Task: estimate the AM05 result for Mg3 S4 Te2 Zn3 in P3m1, no. 156.
Answer: volume 24.1 Å3/atom

Task: estimate the PET-OMat-S (machine-learned potential) result for S1 Te5 Zn6 in P3m1, no. 156.
Answer: volume 28.0 Å3/atom